First-principles data

Task: estimate the HSE06 on r²SCAN geometries result for an O atom (bonded to 1 In, 1 Ga and 1 Zn; 3.04 Å from the defect) at an O vacancy (charge +2; the missing O was bonded to 2 In, 1 Ga and 1 Zn; nearest metals Zn at 2.2 Å, In at 2.3 Å, In at 2.3 Å, Ga at 2.9 Å and Ga at 3.2 Å) in amorphous In-Ga-Zn oxide (In:Ga:Zn = 1:3:2) (remark: such values missed their lab check; a learned potential made the glass).
Answer: quadrupole coupling C_Q of ¹⁷O 4.00 MHz

Q: What does RPBE give for W replacing Ti at the Ta-terminated WC-type TaN(0001)/C54 TiSi2(001) coincidence interface (a single solute atom per 1.38 nm², 7:19 in-plane cell ratio, misoriented by 4.2°, TaN strained -1.2%/-1.8%, shortest axis taken as a and longest as c) (remark: the same calculation in r2SCAN missed its lab check; an idealized interface, with no sites tried inside the TaN; the conductor would break within itself first)?
A: The Rice-Wang change in the work of separation per solute atom (negative if embrittling) (solute on the TaN fracture surface) is 2.57 eV.

Task: estimate the HISS result for defect complex of Sn_In and F near the interface of amorphous HfO2 on amorphous In2O3 (in the amorphous In2O3, 6.6 Å away from interface 1) (remark: one site in one model; the passivant doesn't stay bonded at the defect; includes a wider rearrangement of the stack; not checked against measurements).
Answer: binding energy (positive if bound) relative to a free F atom (charge +1 before and after) 2.04 eV, binding energy (positive if bound) relative to a free F atom (Fermi level at the VBM of amorphous In2O3) 4.92 eV and binding energy (positive if bound) relative to a free F atom (Fermi level at mid-gap of amorphous In2O3) 3.44 eV

Task: estimate the HSE06 result for V_O + 2 H near the a-Al2O3/a-SiO2 interface (in the amorphous Al2O3, 5.2 Å away from interface 1) (remark: one site in one model; the passivant doesn't stay bonded at the defect; this method missed its lab check).
Answer: isotropic H-1 hyperfine coupling of the atom with the most spin (charge state +1) 500.1 MHz

Task: estimate the r2SCAN result for Ir self-diffusion along the coincidence interface of Ir(111) with bcc Ta(110) (surface cell ratio 6:5, misorientation 19.5°, Ta strain ε1 = 0.8%, ε2 = -1.3%) (remark: this method missed its lab check; an idealized interface; metastable, as the host can rebuild around the defect; the defect probably lies lower away from the interface).
Answer: formation energy of the Ir self-interstitial 2.81 eV

Q: What does r²SCAN+rVV10 give for a freestanding Hf0.5Zr0.5O2 membrane with (100) faces and 6 cation layers, derived from the antipolar orthorhombic Pbca polymorph (Miller indices w.r.t. a = 10.0, b = 5.2, c = 5.1 Å, alternating Hf/Zr planes, 1×(3O→2N) per face, 27 Å² cell) (remark: not checked against measurements)?
A: The mean bond length in cation layer 1 (counted from the face with the higher vacuum level) is 2.076 Å, the mean bond length in cation layer 2 (counted from the face with the higher vacuum level) is 2.122 Å, the mean bond length in cation layer 3 (counted from the face with the higher vacuum level) is 2.140 Å, the mean bond length in cation layer 4 (counted from the face with the higher vacuum level) is 2.140 Å, the mean bond length in cation layer 5 (counted from the face with the higher vacuum level) is 2.156 Å and the mean bond length in cation layer 6 (counted from the face with the higher vacuum level) is 2.042 Å.

Task: estimate the PBE0-D3(BJ)/SMD//B3LYP-D4 with no outer waters result for the aqueous complexation reaction [TiO(OH)4]²⁻ + C3H6O3 = [TiO(C3H4O3)(OH)2]²⁻ + 2 H2O (ligand, in any protonation state: L-lactate) (remark: not checked against measurements, and ωB97M-V/SMD's mean absolute error on binding constants is 9.3 log units).
Answer: log10 of the equilibrium constant at 25 °C 16.0

Task: estimate the RPBE//rev-vdW-DF2 result for SiH2I(ads) on Si-terminated t-WSi2(112) (F precoverage = 14.5 nm⁻²) (supercell area of 1.24 nm²) (remark: the same calculation in rev-vdW-DF2 missed its lab check on clean surfaces; the surface itself rearranges; the layer rearranges into a lower form than its reference; an adsorbed state may be short-lived; the layer has a lower arrangement that the search missed; may include a further rebuilding of the surface).
Answer: change in adsorption energy from the clean surface (positive if weaker) 1.68 eV